compound  symmetry  case  method  remark  result
GeCo  Pm-3m  no spin  DFT (PBEsol)  doubtful: it includes the strain energy of another functional's geometry  ΔE vs. the FM-initialized calculation 28.83 meV per Co atom
Ga3P2As  P3m1  -  r2SCAN meta-GGA  -  computed E_gap 1.64 eV
Ni2GaBi  Pmn21  under uniaxial strain of -0.75% in the [001] direction  DFT (PBE)  -  lattice parameter along the a axis 4.063 Å; cell length b 6.258 Å; unit-cell parameter c 5.133 Å; mass per unit volume 10.08 g cm⁻³; mean nearest-neighbour distance 2.538 Å; minimum first-shell distance around Bi 2.745 Å
PbSnP2  R3m  -  PBE+D3(BJ)  -  atomic volume 30.5 Å³ per atom